Simulation summary

According to hybrid DFT (HSE06), manganese mononitride (MnN) (space group R-3c) has a calculated band gap of 0.0 eV.